{"compound": "GeW₇Si₁₆O₄₈", "space_group": "C2, no. 5", "method": "r²SCAN+U", "density [g/cm³]": 4.90, "energy above competing phases [meV/atom]": 87}
{"compound": "Cu8Al7ZrO16", "space_group": "R-3m", "method": "B3LYP", "density [g/cm³]": 5.02, "energy above competing phases [meV/atom]": 142}
{"compound": "Mn₁₁Sb₈", "space_group": "Pmn2₁, no. 31", "method": "r2SCAN", "density [g/cm³]": 6.86, "energy above competing phases [meV/atom]": 177, "cohesive energy [eV/atom]": 2.97, "states at Fermi level [per eV per atom]": 0.44}
{"compound": "Ta₅Mo₄Fe", "space_group": "P4/mmm, no. 123", "method": "r2SCAN", "density [g/cm³]": 13.75, "energy above competing phases [meV/atom]": 19, "cohesive energy [eV/atom]": 6.86, "states at Fermi level [per eV per atom]": 0.54}
{"compound": "MoIn₁₅As₁₆", "space_group": "Fmm2, no. 42", "method": "HSEsol", "density [g/cm³]": 5.69, "energy above competing phases [meV/atom]": 90}
{"compound": "scheelite-type SrMoO₄", "experimental value": "density 4.662 g/cm³ (scheelite)", "method": "r2SCAN", "density [g/cm³]": 4.69, "energy above competing phases [meV/atom]": -256, "cohesive energy [eV/atom]": 5.90}
{"compound": "NaAuTe", "space_group": "F4̄3m, no. 216", "system": "non-spin-polarized", "method": "r²SCAN+rVV10", "density [g/cm³]": 7.59, "cohesive energy [eV/atom]": 2.90, "states at Fermi level [per eV per atom]": 0.007}
{"compound": "Ba6PtTi5O18", "space_group": "P3m1", "method": "r²SCAN+rVV10", "density [g/cm³]": 6.48, "energy above competing phases [meV/atom]": -3, "cohesive energy [eV/atom]": 6.39}
{"compound": "Lu₃Rh₂Cd", "space_group": "P4/mmm, no. 123", "method": "r²SCAN+rVV10", "density [g/cm³]": 11.61, "cohesive energy [eV/atom]": 5.25, "states at Fermi level [per eV per atom]": 0.479}
{"compound": "Th₂OsSb", "space_group": "P2₁/m, no. 11", "method": "r²SCAN+rVV10", "density [g/cm³]": 11.92, "energy above competing phases [meV/atom]": 6, "cohesive energy [eV/atom]": 6.72, "states at Fermi level [per eV per atom]": 0.69}
{"compound": "Y₄AsSe₃", "space_group": "I4/mmm, no. 139", "method": "r²SCAN+rVV10", "density [g/cm³]": 5.81, "energy above competing phases [meV/atom]": 2, "cohesive energy [eV/atom]": 5.60, "states at Fermi level [per eV per atom]": 0.40}
{"compound": "Ba2Pd5Sn3", "space_group": "Ibam", "method": "r2SCAN", "density [g/cm³]": 8.21, "energy above competing phases [meV/atom]": 39, "cohesive energy [eV/atom]": 4.12, "states at Fermi level [per eV per atom]": 0.49}